First-principles data

With r2SCAN+rVV10, we obtain for CsSrAlSe3 (Cmcm) a volume of 33.4 Å³/atom.
With r²SCAN, we obtain for Ga₂Ba₂Ge (C2/m) a mean Bader basin volume (Ba) of 30.8 Å³, a mean Bader basin volume (Ga) of 31.2 Å³ and a mean Bader basin volume (Ge) of 30.9 Å³.
Calculations on ZnNi₆Co (P4/mmm) with r²SCAN yield a net magnetic moment of 0.72 μB/atom.
Calculations on Mg₆YLa (P6̄m2) with r²SCAN yield a calculated band gap of 0.00 eV.
Calculations on RbMgPdF6 (Imma) with r2SCAN shifted to the HSE06 gap yield a refractive index at 589 nm (along a) of 1.59, a refractive index at 589 nm (along b) of 1.84 and a refractive index at 589 nm (along c) of 1.56.
With r2SCAN+rVV10, we obtain for C₁₀H₁₀N₂S₆Zn (C2/c) a hole mass (at 8° from a) of 6.3 m_e, a hole mass (along b) of 14 m_e and a hole mass (at 8° from the normal to the ab plane) of 14 m_e.
Calculations on Ni₁₄MgY₃ (R3m) with r²SCAN yield a states at the Fermi level of 0.79 per eV per atom.
With r²SCAN, we obtain for Ni₄Fe (I4/m) a mean interband ε2 from 800 to 2500 nm of 38.